First-principles data

reaction [Cu(OH)(H2O)5]²⁺ ⇌ [CuO(H2O)4]⁺ + H2O + H⁺ in aqueous solution
functional: ωB97M-V/SMD//B3LYP-D4 with no outer waters and a literature proton hydration energy
remark: this method missed its lab check; the method's mean absolute error on like measurements is 4.1 log units; a ligand is largely a radical, so the oxidation state is only formal
pKa at 25 °C: -4.0
standard Gibbs energy of reaction at 25 °C: -22.7 kJ/mol

a-In–Ga–Zn–O with cation ratio In:Ga:Zn = 5:1:3, Zn atom (neighbours O at 1.94, 2.00, 2.02 and 2.21 Å; H at 1.69 Å; nearest metal In at 2.91 Å; 1.69 Å from the defect) at interstitial H (charge 0; as H on metal; nearest metals Zn at 1.7 Å, In at 2.2 Å, Zn at 2.6 Å, Ga at 3.0 Å and Ga at 3.2 Å)
functional: LAK on r2SCAN geometries
remark: a learned potential made the glass; the structure isn't a minimum in HSE06; the isotropic part lacks core polarization; this form is never the stable one in HSE06
isotropic ⁶⁷Zn hyperfine coupling: -49.6 MHz
principal ⁶⁷Zn hyperfine value (smallest in size): -27.3 MHz
principal ⁶⁷Zn hyperfine value (middle in size): -53.5 MHz
principal ⁶⁷Zn hyperfine value (largest in size): -67.9 MHz